When a (10-10)-oriented trigonal In3Sb2 surface in P-3m1 (film thickness 4.2 Å) is calculated with r2SCAN+SOC, the surface energy is 0.58 J/m2.

When a (101)-oriented tetragonal TaV5W4 surface in P4/mmm (film thickness 9.0 Å) is calculated with GGA-PBEsol, the surface energy is 3.47 J/m2.